First-principles data

compound & symmetry & case & method & remark & result \\
\hline
β-platinum(IV) oxide(110) surface & - & 15.9 Å thick & SevenNet-l3i5 (machine-learned potential) & - & E_surf 1.03 J m-2 \\
Cu₂Ag₂TeO₆ & - & (010)-oriented film, thickness ≈ 9 Å, indices referred to the ordered cell, Cr substituted for the outermost Cu & r²SCAN & - & N(E) within ~0.2 eV of E_F 0.268 states/eV per atom; spin polarisation near the Fermi level -89.53 %; largest single-site spin moment (m_max) 2.745 μ_B \\
Ni2AuInSb & P3m1 & (11-20) surface, 6.3 Å film & r²SCAN & - & electron work function 4.59 eV \\
Cu2ZnIn2Se5 & Cm & - & r²SCAN & - & ΔE_f -0.60 eV/atom \\
RhFrF₆ & R3̄, no. 148 & - & PBEsol & without LO-TO splitting & maximum zone-center phonon frequency (no LO-TO splitting) 631 1/cm \\
LaPt4CuGa2 & R-3m & - & r²SCAN & - & unit-cell parameter a 4.253 Å; cell length c 26.72 Å; mass per unit volume 13.36 g/cm^3; average distance from each atom to its closest neighbor 2.624 Å; minimum atomic pair distance r_min 2.524 Å \\
Tl₃ClBr₂ & P3̄m1, no. 164 & - & MS1 & - & theoretical electronic band gap 2.69 eV \\
Ir₂Cr & P6̄2m, no. 189 & - & TM & doubtful: it includes the strain energy of another functional's geometry & ΔE_f -0.12 eV/atom \\